TaBiSn2O6 (space group R-3, #148); PBEsol; hole conductivity effective mass (directional harmonic mean): 0.542 mₑ